1. reaction Mo((CH3)3CN)(N(CH3)2)* → Mo((CH3)3CN)* + N(CH3)2* on Mo(110): harmonic transition-state theory on RPBE//rev-vdW-DF2 log10 of the forward rate constant in s⁻¹ at 200 °C 5.7, log10 of the forward rate constant in s⁻¹ at 300 °C 7.0, log10 of the forward rate constant in s⁻¹ at 400 °C 7.9
2. CHCHCCHCHC* → CCHCHCCHC* + H* on Ru(10$\bar{1}$1): harmonic transition-state theory on RPBE//rev-vdW-DF2 log10 of the forward rate constant in s⁻¹ at 200 °C 9.3, log10 of the forward rate constant in s⁻¹ at 300 °C 10.0, log10 of the forward rate constant in s⁻¹ at 400 °C 10.5, log10 of the reverse rate constant in s⁻¹ at 300 °C, per site at unit coverages 4.9